Calculated properties

Within HSE06, the (001) surface of CsHg2InSe4 (space group I222) (13.8 Å film) is found to have a surface energy of 0.08 J/m^2.